NpBiBa<sub>2</sub>O<sub>6</sub> [C2/m]; DFT-r2SCAN; energy of formation -2.79 eV per atom
RbTaO2(SeO4) [Aem2]; DFT-r2SCAN; energy of formation -1.92 eV per atom